{"compound": "HfPt4S2Se8", "system": "sheet", "method": "HSE", "VBM depth below vacuum [eV]": 5.85}
{"compound": "ordered In0.5Al0.5Se", "space_group": "C2/c", "system": "(001) facet, 9.8 Å film", "method": "BLYP", "VBM depth below vacuum [eV]": 4.65}
{"compound": "GaYI4", "space_group": "C2/m", "system": "free-standing 2D crystal, 2 layers", "method": "DFT-LDA", "VBM depth below vacuum [eV]": 5.50}
{"compound": "In4TlI5", "space_group": "Immm", "system": "(100) facet, 7.2 Å film", "method": "HSE", "VBM depth below vacuum [eV]": 5.10}
{"compound": "CsCuF3", "space_group": "P4/mbm", "system": "(101) surface, 6.7 Å film", "method": "r2SCAN+D3(BJ)", "VBM depth below vacuum [eV]": 6.03}
{"compound": "ordered HgSe0.5Te0.5", "space_group": "Pmn21", "system": "(100) facet, 6.7 Å film", "method": "mBEEF", "VBM depth below vacuum [eV]": 5.41}
{"compound": "Zn2CdSTe2", "space_group": "I-4m2", "system": "(100) facet, 4.2 Å film", "method": "HISS", "VBM depth below vacuum [eV]": 5.82}
{"compound": "HgCs2F4", "space_group": "I4/mmm", "system": "(001) facet, 7.1 Å film", "method": "GGA-PBEsol", "VBM depth below vacuum [eV]": 4.88}
{"compound": "Ag2SrTe2", "space_group": "C2/c", "system": "(001) facet, 6.8 Å film", "method": "HISS", "VBM depth below vacuum [eV]": 5.24}
{"compound": "Sn3Se4", "space_group": "C2/m", "system": "(110) facet, 7.6 Å film", "method": "HSE", "VBM depth below vacuum [eV]": 5.41}
{"compound": "CrFrSe2", "system": "(11-20) slab, about 8 Å thick (on the ordered crystal's own axes), with Cs for the outermost Fr", "method": "GGA-PBEsol", "VBM depth below vacuum [eV]": 2.94}
{"compound": "AlPSiS", "space_group": "P3m1", "system": "sheet, 1 layer", "method": "HSE06+D3", "remark": "doubtful", "VBM depth below vacuum [eV]": 6.81}
{"compound": "Cs2TeI4", "space_group": "I4/mmm", "system": "(101) surface, 19.3 Å film", "method": "r2SCAN+D3(BJ)-ATM", "VBM depth below vacuum [eV]": 5.14}
{"compound": "Cs2SbOF5", "space_group": "I4mm", "system": "(100) facet, 12.6 Å film", "method": "HISS", "VBM depth below vacuum [eV]": 7.84}
{"compound": "Cd2Rb2OSe2", "space_group": "C2/m", "system": "(010) facet, 10.6 Å film", "method": "HISS", "VBM depth below vacuum [eV]": 5.41}
{"compound": "ordered CdS0.75Te0.25", "space_group": "Cm", "system": "(010) facet, 8.5 Å film", "method": "r2SCAN+rVV10", "VBM depth below vacuum [eV]": 6.09}
{"compound": "MnSnSb2O8", "space_group": "Cmmm", "system": "(010) surface, 10.2 Å film", "method": "HSE", "remark": "not the ground state", "VBM depth below vacuum [eV]": 6.55}
{"compound": "CdSiPAs", "space_group": "Cc", "system": "(010) facet, 4.1 Å film", "method": "r2SCAN+D3(BJ)", "VBM depth below vacuum [eV]": 5.72}
{"compound": "BeNaSb", "space_group": "P63/mmc", "system": "(11-20) facet, 8.3 Å film", "method": "r2SCAN+D4", "VBM depth below vacuum [eV]": 4.79}
{"compound": "BaZnP", "space_group": "C2/m", "system": "(110) surface, 11.7 Å film", "method": "HSE", "remark": "doubtful: this k-mesh is coarse for a metal", "VBM depth below vacuum [eV]": 2.79}
{"compound": "Na5HCl4", "space_group": "R-3m", "system": "(11-20) facet, 3.9 Å film", "method": "HSE", "VBM depth below vacuum [eV]": 5.81}
{"compound": "LaSeCl", "space_group": "Pnma", "system": "(100) facet, 11.3 Å film", "method": "HISS", "VBM depth below vacuum [eV]": 6.59}
{"compound": "cotunnite HfO2", "space_group": "Pnma", "system": "(010) surface, 8.2 Å film", "method": "r²SCAN", "VBM depth below vacuum [eV]": 7.39}
{"compound": "TiSnO3", "space_group": "P21/m", "system": "(010) facet, 3.7 Å film", "method": "HSE", "VBM depth below vacuum [eV]": 6.59}
{"compound": "HfNAt", "system": "P substituting for N in a sheet, 1 in 8", "method": "GGA-PBEsol", "remark": "doubtful", "VBM depth below vacuum [eV]": 4.95}
{"compound": "MoWSSe3", "space_group": "P21/m", "system": "free-standing 2D crystal, 4 layers", "method": "DFT-LDA", "VBM depth below vacuum [eV]": 5.12}
{"compound": "Ba2InO3Cl", "space_group": "P4/nmm", "system": "(100) surface, 6.3 Å film", "method": "vdW-DF", "VBM depth below vacuum [eV]": 4.20}
{"compound": "Al2GaBN4", "space_group": "I-4", "system": "(100) facet, 10.6 Å film", "method": "WC", "remark": "doubtful: a missing or small moment may come from starting with too little spin, or none", "VBM depth below vacuum [eV]": 5.90}
{"compound": "CdGeTeO6", "space_group": "P312", "system": "(11-20) surface, 7.6 Å film", "method": "r2SCAN+rVV10", "VBM depth below vacuum [eV]": 7.49}
{"compound": "NbVO4", "space_group": "P2/c", "system": "(001) facet, 7.5 Å film", "method": "r²SCAN", "VBM depth below vacuum [eV]": 4.99}
{"compound": "TlCaI3", "system": "Cd incorporated on the Tl sublattice in a sheet, 1 in 6", "method": "DFT-LDA", "remark": "doubtful", "VBM depth below vacuum [eV]": 4.61}
{"compound": "ordered GaSe0.75S0.25", "space_group": "Pmc21", "system": "free-standing 2D crystal, 2 layers", "method": "r2SCAN+D3(BJ)", "remark": "doubtful", "VBM depth below vacuum [eV]": 5.90}